First-principles data

crystal & space group & system & theory & calculated E$_{gap}$ [eV] & lab value \\
\hline
PbAl$_2$SnO$_6$ & P4/mmm & lattice parameters set to PbTi$_2$SnO$_6$ values & LDA & 0.00 & - \\
bismuth(III) telluride & R$\bar{3}$m & (0001) in-plane biaxial strain of +0.5% & PBE+D3 & 0.21 & unstrained Bi2Te3 (trigonal, R-3m): band gap = 0.13 eV \\